Q: What does r2SCAN+rVV10 give for C₁₂H₁₉BiN₂O₄S (Pc)?
A: The average electron effective mass is 6.30 m_e.

Task: estimate the r2SCAN+rVV10 result for AlBiBaSe₄ (P2₁/m).
Answer: average electron effective mass 0.77 m_e

Task: estimate the r2SCAN+rVV10 result for C₁₁H₁₇FN₈O₃ (P1̄).
Answer: average electron effective mass 12.00 m_e

Task: estimate the r2SCAN+rVV10 result for As₂SeS₂ (P2₁/c).
Answer: average electron effective mass 0.58 m_e

Q: What does r2SCAN+rVV10 give for KHC₅O₄S₂ (P2₁/c)?
A: The average electron effective mass is 3.80 m_e.

Task: estimate the DFT (r2SCAN) result for CuCmOS (P4/nmm).
Answer: average electron effective mass 0.31 m_e

Task: estimate the DFT (r2SCAN) result for Nb₄Ti₂Ba₇O₂₁ (R3̄m).
Answer: average electron effective mass 1.90 m_e

Q: What does r2SCAN+rVV10 give for helium (Fm3̄m)?
A: The average electron effective mass is 1.50 m_e.

Q: What does DFT (r2SCAN) give for strontium zinc oxysulfide (Cmc2₁)?
A: The average electron effective mass is 0.30 m_e.

Task: estimate the r2SCAN+rVV10 result for AuBiBr₆ (P1̄).
Answer: average electron effective mass 2.60 m_e

Task: estimate the r2SCAN+U result for USr₂Na₃O₆ (C2/m).
Answer: average electron effective mass 4.00 m_e

Task: estimate the r2SCAN+rVV10 result for LaHBrF (R3̄m).
Answer: average electron effective mass 5.00 m_e

Task: estimate the r2SCAN+rVV10 result for C₁₅H₁₈N₄O₂ (P1̄).
Answer: average electron effective mass 8.60 m_e

Q: What does DFT (r2SCAN) give for CsCaScF6 (Imma)?
A: The average electron effective mass is 3.90 m_e.

Task: estimate the r2SCAN+rVV10 result for Ca₃SbAs (Pmmn).
Answer: average electron effective mass 0.50 m_e

Task: estimate the DFT (r2SCAN) result for VU₂Na₃Se₆ (C2/m).
Answer: average electron effective mass 8.30 m_e

Task: estimate the r2SCAN+U result for neodymium orthoferrite (NdFeO₃).
Answer: average electron effective mass 5.10 m_e

Task: estimate the r2SCAN+U result for Sr2FeTeO6 (P-1).
Answer: average electron effective mass 0.44 m_e

Q: What does DFT (r2SCAN) give for Rb₂MoO₆Se (Pnma)?
A: The average electron effective mass is 3.30 m_e.

Task: estimate the DFT (r2SCAN) result for WBa₃O₅Cl₂ (Cmcm).
Answer: average electron effective mass 2.70 m_e

Q: What does r2SCAN+U give for Ca₃Ge₃Mo₂O₁₂ (Ia3̄d)?
A: The average electron effective mass is 0.49 m_e.

Task: estimate the r2SCAN+rVV10 result for Cu₂Rb₂GeCl₆ (C2/m).
Answer: average electron effective mass 0.41 m_e

Task: estimate the r2SCAN+rVV10 result for PtPdBr₆ (P3̄1m).
Answer: average electron effective mass 5.20 m_e

Q: What does DFT (r2SCAN) give for europium hafnate pyrochlore?
A: The average electron effective mass is 8.10 m_e.

Q: What does DFT (r2SCAN) give for CaRb₂H₄ (I4/mmm)?
A: The average electron effective mass is 0.82 m_e.

Q: What does DFT (r2SCAN) give for PdMgAg₂F₆ (C2/m)?
A: The average electron effective mass is 7.90 m_e.

Task: estimate the r2SCAN+rVV10 result for SrTeS₃ (P2₁2₁2₁).
Answer: average electron effective mass 0.99 m_e

Task: estimate the DFT (r2SCAN) result for scandium sesquisulfide (R3̄).
Answer: average electron effective mass 1.30 m_e

Task: estimate the r2SCAN+U+rVV10 result for FeRbCs₂Cl₆ (Fm3̄m).
Answer: average electron effective mass 34.00 m_e

Task: estimate the DFT (r2SCAN) result for NiBaNa₂H₈ (P3̄m1).
Answer: average electron effective mass 0.60 m_e

Task: estimate the r2SCAN+U+rVV10 result for CrTl₃Na₃Br₈ (C2/m).
Answer: average electron effective mass 3.20 m_e

Q: What does r2SCAN+U give for Fe₂LaSr₃O₈ (Amm2)?
A: The average electron effective mass is 0.33 m_e.